{"formula": "SrPtIn2", "sg": "Cmcm", "case": "neutral Sr-site vacancy (VSr), strontium-rich environment", "xc": "r2SCAN", "formation energy E_f [eV]": 2.59}
{"formula": "α-ZrI2", "sg": "P21/m", "case": "I vacancy, site 2e at 0.1 0.25 0.11", "xc": "DD-RSH-CAM", "(+/0) CTL above the VBM [eV]": 0.08, "(+/0) CTL below the CBM [eV]": 0.51}
{"formula": "BiSiSe3 (10-17) surface", "sg": "R-3", "case": "top layer Se, then Se (out of SiSe), Si (out of SiSe), BiSe and Se", "xc": "r2SCAN+rVV10", "surface energy γ [J m-2]": 0.31}
{"formula": "Mg2Ta2O7 (001) surface", "sg": "P-1", "case": "top layer half a plane of O, then O and Mg", "xc": "r2SCAN", "O surface-atom displacement along the outward normal, referenced to the slab center [Å]": -0.41}